DFT results

| crystal | case | method | remark | reaction energy (final less initial state) [eV] |
|---|---|---|---|---|
| missing O atom near the interface of amorphous HfO₂ with amorphous SiO₂, atomistic model 2 | 5.4 Å into the amorphous HfO2 from interface 1, total charge 0, reaction: among the atoms of the O vacancy + H2, a step that breaks Hf-H, Hf-H, Hf-H and Hf-O and forms Hf-H, Hf-H, Hf-O, Hf-H and Hf-O | HISS | one path at one site in one model; not checked against measurements | 0.05 |
| oxygen vacancy near the interface of nitridation-treated SiO₂ on the polar surfaces of 4H-SiC | 2.3 Å into the amorphous SiO2 from interface 1, the Si face, (0001), of 4H-SiC against nitrided SiO2, total charge +1, reaction: Si-H-Si → Si-Si + H on a nearby anion | HSE06 | one path at one site in one model; the products have a lower arrangement; not checked against measurements | 1.38 |
| Ge_2Si≡Ge• centre near the interface of SiO₂ on relaxed Si₀.₂₅Ge₀.₇₅(001) | 0.5 Å into the Si0.25Ge0.75 from interface 2, total charge 0, reaction: Ge-H → bare Ge + H in a nearby bond | r2SCAN | one path at one site in one model; the same calculation in HSE06 missed its lab check | 1.33 |
| As dangling bond, one As, one Ga and one In backbond, near the Al₂O₃/In₀.₅Ga₀.₅As(001) interface with As-terminated In₀.₅Ga₀.₅As | 1.4 Å into the In0.5Ga0.5As from interface 2, the lower As-terminated (001) face of In0.5Ga0.5As against Al2O3, total charge 0, reaction: among the atoms of As• + H2S, a step that forms As-S | HISS | one path at one site in one model; the start was held apart, and is no minimum; not checked against measurements | -0.28 |
| Ga dangling bond with two Sb and one O back-bond near the Al₂O₃/Ga-terminated GaSb(001) interface | 0.2 Å into the GaSb from interface 1, the upper cation-terminated (001) face of GaSb against Al2O3, total charge 0, reaction: Ga• + H2O → Ga-OH + H | RPBE | one path at one site in one model; the released atom ends up bonded, not free; the reactants have a lower arrangement; the products have a lower arrangement; not checked against measurements | -0.16 |
| normal As–As bond in the vicinity of the GaAs(001)/Al₂O₃ interface (GaAs with As termination) | 1.5 Å into the GaAs from interface 2, the lower As-terminated (001) face of GaAs against Al2O3, total charge +1, reaction: among the atoms of As-H-As, a step that breaks As-H, As-As and O-Al and forms As-As, As-Al and O-H | HISS | one path at one site in one model; an end point may not be fully relaxed; the products have a lower arrangement; not checked against measurements | 2.16 |
| an O vacancy near the interface of SiO2 on Si(001) (model 3) | 5.7 Å into the amorphous SiO2 from interface 1, total charge 0, reaction: Si-Si + NH3 → Si-NH2 + H-Si | r2SCAN | one path at one site in one model; an end point may not be fully relaxed; may include a change elsewhere in the stack; the path dips below its start; not checked against measurements | -1.13 |
| Ge_2O≡Ge dangling bond near the Ge(001)/GeO₂ interface | 0.9 Å into the Ge from interface 1, total charge 0, reaction: among the atoms of Ge-Cl + H2O, a step that breaks Ge-Cl and O-H and forms Ge-O, Ge-Cl, Ge-O and O-H | RPBE | one path at one site in one model; may include a change elsewhere in the stack; not checked against measurements | -0.18 |
| Si2=N• dangling bond near the Si₃N₄/polar Al₀.₂₅Ga₀.₇₅N interfaces | 4.8 Å into the amorphous Si3N4 from interface 2, the N face, (000-1), of Al0.25Ga0.75N against Si3N4, total charge 0, reaction: N-H + H′2 → N-H′ + HH′ | r2SCAN | one path at one site in one model; not checked against measurements | 0.00 |
| gallium dangling bond back-bonded to three nitrogen atoms near the interface of SiO₂ on polar GaN faces | 0.7 Å into the GaN from interface 1, the Ga face, (0001), of GaN against SiO2, total charge 0, reaction: among the atoms of Ga-H + HF, a step that breaks Ga-H and F-H and forms Ga-F, Ga-H and H-H | r²SCAN+rVV10 | one path at one site in one model; an end point may not be fully relaxed; the path dips below its start; the path dips below its end; not checked against measurements | 0.08 |
| dangling bond on a Si atom with two Si-Ge bonds and one Si-Si bond near the interface of a HfO₂/SiO₂ gate stack on Si₀.₇₅Ge₀.₂₅(001) pseudomorphically strained to Si | 0.6 Å into the Si0.75Ge0.25 from interface 4, the lower (001) face of Si0.75Ge0.25 against SiO2, total charge 0, reaction: Si-F → bare Si + F in a nearby bond | HSE06 | one path at one site in one model; not checked against measurements | 1.77 |
| a Ga dangling bond (backed by three N) near the interface of SiO2 on the polar faces of Al0.25Ga0.75N | 0.6 Å into the Al0.25Ga0.75N from interface 1, the metal face, (0001), of Al0.25Ga0.75N against SiO2, total charge 0, reaction: among the atoms of Ga• + H2O, a step that breaks Ga-O and O-H and forms Al-O, Ga-H, Ga-O and Ga-O | RPBE | one path at one site in one model; may include a change elsewhere in the stack; the reactants have a lower arrangement; the products have a lower arrangement; not checked against measurements | 1.43 |
| a regular Si-O bond near the interface of Si4O5N2 on Si(001) | 1.4 Å into the amorphous Si4O5N2 from interface 1, total charge 0, reaction: among the atoms of Si-O + H2O, a step that breaks O-H and forms Si-O and O-H | r2SCAN | one path at one site in one model; not checked against measurements | 0.91 |
| SiO₂ on Si₀.₅Ge₀.₅(001) with the in-plane lattice parameter of the Si₀.₅Ge₀.₅ fixed to that of Si | Si dangling bond (backed by two Si and one Ge, a centre of the Pb family) near the interface, 0.9 Å into the Si0.5Ge0.5 from interface 1, total charge 0, reaction: Si-H → bare Si + H in a nearby bond | HISS | one path at one site in one model; the products have a lower arrangement; the same calculation in HSE06 missed its lab check | 2.14 |